crystal, space group, system, method, result
PbAl4Sb4S, R3m, -, r2SCAN, computed minimum direct energy gap 1.109 eV
orthorhombic K3ORb3Se2, Fmm2, -, DD-RSH-CAM, computed minimum direct energy gap 3.174 eV
orthorhombic AuI2Rb3, Immm, -, HSE06, computed minimum direct energy gap 3.935 eV
double perovskite La2NaO6Ta, -, uniaxially strained by +2% along [100], HSE06, computed minimum direct energy gap 5.846 eV
trigonal CsI3K2, P-3m1, -, HSE06, computed minimum direct energy gap 4.840 eV
tetragonal MgNaSb, P4/nmm, -, HSE06, computed minimum direct energy gap 1.714 eV
half-Heusler GeIrTa, -, +1% isotropic strain within the (110) plane, HSE06, computed minimum direct energy gap 2.329 eV
cubic PbSe4Zn3, P-43m, -, HISS+SOC, computed minimum direct energy gap 2.208 eV; harmonic average of the effective mass of holes over crystal directions 0.530 m₀